Compound  Symmetry  Functional  Remark  Result
monoclinic Li2SnGeSe3S  Cm, #8  HSE06  -  maximum zone-centre phonon frequency ω_max of the modelled cell 366.0 cm⁻¹
tetragonal Li2ScGaTe4  I-4, #82  PBEsol  -  conduction-band effective mass 0.59 mₑ
orthorhombic NbTaWMo  Pmmm, #47  rSCAN  -  N(E) within ~0.2 eV of EF 0.637 states/eV per atom; avg. Fermi velocity vF 7.301 10⁵ m/s
tetragonal Co2IrAl3  P4/mmm, #123  RPA@PBEsol  doubtful: it includes the strain energy of another functional's geometry  enthalpy of formation -0.66 eV per atom